Calculated properties

ordered Hf0.5Zr0.5O2 in Pc, no. 7, lanthanum replacing hafnium complexed with an interstitial hydrogen atom, polar orthorhombic phase, Hf and Zr in alternate (001) planes, charge 0, atom: O with 2 Zr at 2.13 to 2.23 Å, 1 Hf at 2.17 Å and 1 La at 2.45 Å, 2.4 Å from the defect by r²SCAN ΔSCF (remark: such values missed their lab check) => core-level O 1s binding-energy shift (relative to the same site in the perfect crystal) -0.33 eV, core-level O 1s binding-energy shift (relative to the mean over O's sites in the perfect crystal) -0.10 eV, initial-state part of the O 1s shift (relative to the same site in the perfect crystal) -0.26 eV, final-state (screening) part of the O 1s shift (relative to the same site in the perfect crystal) -0.07 eV
Rh(acac)(CO)/Rh(100), acac: acetylacetonate by optB88-vdW//rev-vdW-DF2 (remark: the same calculation in rev-vdW-DF2 missed its lab check) => formation energy (against Rh(s), CH4(g), H2O(g) and H2(g)) 4.70 eV